Calculated properties

the surface reaction N$_2$O_ads → NO_ads + N_ads on Rh(111) with 3.0 × 10¹⁴ cm⁻² of preadsorbed CH$_2$CHCH$_2$ (1.01 nm² cell) was studied in rev-vdW-DF2 (remark: this method missed its lab check on clean surfaces' barriers), where its activation barrier from the adsorbed reactant equals 0.23 eV, its reverse activation barrier from the separately adsorbed products equals 2.03 eV, its energy of the transition state relative to the gas-phase reactant equals -0.51 eV and its energy of the transition state less that on the clean surface, both relative to the gas equals -0.11 eV.
the reaction Al(EtCp)(CH3)2* → Al(EtCp)(CH3)* + CH3* on Al-terminated RuAl(100) was studied in RPBE//rev-vdW-DF2 (remark: an adsorbate's ring lies on the surface, and has nearly left its metal), where its activation barrier from the adsorbed reactant equals 0.80 eV.
Within optB88-vdW//rev-vdW-DF2, the reaction Ru(C6H6)(chd)* → Ru(cyclo[CCHCHCHCHCH])(chd)* + H* on Ru(10-15) (chd: 1,3-cyclohexadiene) (remark: the same calculation in rev-vdW-DF2 missed its lab check; an adsorbate's ring lies on the surface, and has nearly left its metal) is found to have an activation barrier from the adsorbed reactant of 0.28 eV.
Within r²SCAN+rVV10//rev-vdW-DF2, *CH$_3$OH → *CH$_3$O + *H on Mo(110) predosed with oxygen to 8.0 atoms nm⁻² (1.12 nm² cell) (remark: the same calculation in rev-vdW-DF2 missed its lab check on clean surfaces' barriers) is found to have an activation barrier from the adsorbed reactant of 0.65 eV, a reverse activation barrier from the separately adsorbed products of 1.99 eV and an energy of the transition state less that on the clean surface, both relative to the gas of 0.31 eV.
the reaction Ti(CH3)2(Cp)* → Ti(CH3)(Cp)* + CH3* on Si/Ti-terminated C54-TiSi2(131) (axes a < b < c) was studied in r²SCAN+rVV10//rev-vdW-DF2 (remark: the same calculation in rev-vdW-DF2 missed its lab check), where its activation barrier from the adsorbed reactant equals 0.04 eV.
the reaction Ni(iPr-amd)2* → Ni(iPr-amd)* + iPr-amd* on Al/Ni-terminated NiAl(110) precovered with 7.3 CH3 per nm² (1.64 nm² cell, iPr-amd: N,N'-diisopropylacetamidinate) was studied in RPBE//rev-vdW-DF2 (remark: the barrier may be too high, as the path starts above the reactants' lowest state; only an estimate, as no saddle converged; the reactant is unbound in this method, so this means little), where its activation barrier from the adsorbed reactant equals 3.73 eV.
Within optB88-vdW//rev-vdW-DF2, *HCOOH → *HCOO + *H on Ir(111) predosed with chlorine to 7.8 atoms nm⁻² (1.03 nm² cell) (remark: the same calculation in rev-vdW-DF2 missed its lab check on clean surfaces' barriers; the search may have missed a lower arrangement of the layer) is found to have an activation barrier from the adsorbed reactant of 1.08 eV, a reverse activation barrier from the separately adsorbed products of 0.98 eV and an energy of the transition state relative to the gas-phase reactant of 0.72 eV.
Within rev-vdW-DF2, the dissociation of adsorbed CH$_3$CH(CH$_3$)NCH into adsorbed CH$_3$C(CH$_3$)NCH and H on Ni/Si-terminated NiSi(010) (b < a < c setting) (remark: this method missed its lab check) is found to have an activation barrier from the adsorbed reactant of 0.53 eV.
the CH$_2$OH* → CHOH* + H* step on the (101) face of Al/Cu-terminated θ-CuAl$_2$ was studied in rev-vdW-DF2 (remark: this method missed its lab check), where its activation barrier from the adsorbed reactant equals 1.34 eV.